First-principles data

Fe64CoSi63 (Pm-3m, No. 221) was studied in r2SCAN, where its formation energy equals -0.26 eV/atom.

Within vdW-DF3-opt2, ZnSb4Te7 (P-3m1, No. 164) is found to have a formation energy of -0.13 eV/atom.

Sc10As3Te3 (P-62m) was studied in PBEsol, where its formation energy equals -1.03 eV/atom.

Within HSEsol, Ag15CdIn15SnSe16S16 (C2, No. 5) (ISPIN = 1) is found to have a formation energy of -0.52 eV/atom.

Ce2W2Si2C (C2/m) was studied in r2SCAN, where its formation energy equals -0.50 eV/atom.

Ti7Nb8AgC16 (P-1) was studied in r2SCAN, where its formation energy equals -0.60 eV/atom.

Within r2SCAN+rVV10, Pr2BeSb4 (P-4m2, No. 115) is found to have a formation energy of -0.84 eV/atom.

La7InAl7TiO24 (P1, No. 1) was studied in r2SCANh, where its formation energy equals -3.44 eV/atom.

Within HSE06, CsTmW2O8 (C2/c, No. 15) is found to have a formation energy of -2.54 eV/atom.

VO2(B) (C2/m) was studied in r2SCANh, where its formation energy equals -2.70 eV/atom. As measured, V2O4 (P21/c) has a formation enthalpy of -342 kcal/mol (298 K).

Within r2SCAN, CuSeO3 (copper(II) selenite) (P-1, No. 2) is found to have a formation energy of -0.79 eV/atom. In experiments on CuSeO3 (phase not stated), the formation enthalpy is -386.9 kJ/mol, or -0.80199 eV/atom (single crystal, 298.15 K, solution calorimetry).

Within r2SCAN, Nb7Rh6 (R-3m, No. 166) is found to have a formation energy of -0.41 eV/atom.

Within r2SCAN+rVV10, K2CdSnO4 (Pmn21) is found to have a formation energy of -1.60 eV/atom.

Within HSEsol, Ag8Mg15HgGa8Te32 (I-4, No. 82) is found to have a formation energy of -0.66 eV/atom.

Within r2SCAN, BiCd2O2(AsO4) (Cmc2_1, No. 36) is found to have a formation energy of -1.40 eV/atom.

Within r2SCANh, Ca7CdNb16O32 (Cm, No. 8) is found to have a formation energy of -2.86 eV/atom.

PbNi4O8 (P-1, No. 2) was studied in r2SCAN, where its formation energy equals -1.02 eV/atom.

Within r2SCAN, Hf2TiNbO (P4/mmm, No. 123) (ISPIN = 1) is found to have a formation energy of -1.08 eV/atom.

Within r2SCANh, scheelite-type strontium tungstate is found to have a formation energy of -2.87 eV/atom. Measurements on it find a formation enthalpy of -398.3 kcal/mol (298 K).

Within r2SCAN, zinc-blende beryllium polonide is found to have a formation energy of -0.14 eV/atom.

Within r2SCAN+rVV10, In3AsP2 (Cc, No. 9) is found to have a formation energy of -0.35 eV/atom.

Within r2SCAN+U, Na2Mn3O7 (P-1, No. 2) is found to have a formation energy of -1.95 eV/atom.

Mn5Co4Al9 (C2/m, No. 12) (ISPIN = 1) was studied in r2SCAN, where its formation energy equals -0.15 eV/atom.

NbSe5 (Cmcm, No. 63) was studied in r2SCAN+D4, where its formation energy equals -0.48 eV/atom.